Calculated properties

orthorhombic Fe5Zn (space group Cmmm)
functional: hybrid DFT (HSE06)
total magnetic moment per atom: 2.37 Bohr magnetons per atom

tetragonal TiPdNi2Ge2 (space group P4mm)
functional: HISS
total magnetic moment per atom: 0.39 Bohr magnetons per atom

Ti3CrCN (space group Amm2), spins parallel
functional: hybrid DFT (HSE06)
total magnetic moment per atom: 0.16 Bohr magnetons per atom

tetragonal ZnV2O4 (space group I41/amd), +3% biaxial strain in the (100) plane
functional: BEEF-vdW
total magnetic moment per atom: 0.00 Bohr magnetons per atom

Sc2CrAuC (space group Cmmm), spins up-up-down
functional: DFT (r2SCAN)
remark: doubtful
total magnetic moment per atom: 0.15 Bohr magnetons per atom

B2 cobalt monosilicide, +1.6% uniaxial strain along [001]
functional: DFT (LDA)
total magnetic moment per atom: 0.16 Bohr magnetons per atom

tetragonal CrN (chromium mononitride) (space group I4/mmm), -3% uniaxial strain along [100], other dimensions held
functional: DFT (LDA)
total magnetic moment per atom: 0.00 Bohr magnetons per atom

tetragonal Ta5Fe4Cu (space group P4/mmm), on the lattice of Hf5Fe4Cu
functional: DFT (r2SCAN)
total magnetic moment per atom: 0.43 Bohr magnetons per atom